DFT results

We ran r2SCAN meta-GGA on the zirconium iridium platinum silicide Zr2IrPtSi2 [Pmn21, No. 31] and found that its density of electronic states g(E) within roughly 0.4 eV on either side of the Fermi level is 0.459 states/eV per atom.
When MnRuNiAl [F-43m] is calculated with r2SCAN meta-GGA, the E_form is -0.49 eV/atom.
When the (0001) face of iridium platinum antimonide IrPt3Sb8 [R-3, No. 148] (7.5 Å thick) is calculated with r2SCAN+rVV10+SOC, the calculated bandgap is 0.00 eV.
When La8Ge5Bi [I-4, No. 82] is calculated with TASK, the density of electronic states g(E) within roughly 0.4 eV on either side of the Fermi level is 0.547 states/eV per atom.
When the (010) face of thallium bismuth selenide Tl5BiSe4 [C2/m, No. 12] (8.6 Å thick) is calculated with HSE06 hybrid DFT, the E_vac − E_VBM is 4.94 eV.
When the Ni_Pt defect in Sr2PtPd3 intermetallic [R-3m, No. 166] (substitution level 1/4) is calculated with SevenNet-l3i5 (machine-learned potential), the ΔE_sub is 1.32 eV.
When MoRu2Co intermetallic [P-6m2, No. 187] is calculated with r2SCAN meta-GGA, the density of electronic states g(E) within roughly 0.2 eV on either side of the Fermi level is 1.021 states/eV per atom, the mean Fermi velocity ⟨vF⟩ is 3.686 10⁵ m/s, the spin polarization P close to the Fermi level is -11.22 % and the largest local spin magnetic moment μ_spin is 1.897 μB.
When YScIr intermetallic [P-62m, No. 189] is calculated with DFT (PBEsol), the B0 is 105 GPa.
We ran r2SCAN+rVV10 on the (110) face of NbCo3Al2 intermetallic [P4/mmm, No. 123] (7.8 Å thick) and found that its work function φ is 4.64 eV.
We ran DFT (PBEsol) on the neutral V_Ge defect in La8Ge3Se5 [R-3m, No. 166] (32 atoms per supercell) and found that its density of electronic states g(E) within roughly 0.4 eV on either side of the Fermi level is 0.487 states/eV per atom.
When the lithium vanadium titanium selenide LiVTiSe4 [Cm, No. 8] is calculated with DFT (PBEsol), the B0 is 39 GPa.
We ran rVV10 on a freestanding sheet of ordered Hf0.4Zr0.6Se1.4Te0.6 [Cm, No. 8] (2L) and found that its work function φ is 5.10 eV.